CaMn2P2 (calcium manganese phosphide) (space group I4/mmm), (110)-layered antiferromagnetic order by HSE06 => magnetic moment per atom 0.00 μ_B/atom
IrNiAg3Pt2 (space group Cm) by LDA => magnetic moment per atom 0.15 μ_B/atom
Pt5Ni3 (space group I-4m2) by r²SCAN-L => magnetic moment per atom 0.43 μ_B/atom
FeNi9Zn2 (space group P4/mmm), at 7.5 GPa by PBEsol => magnetic moment per atom 0.50 μ_B/atom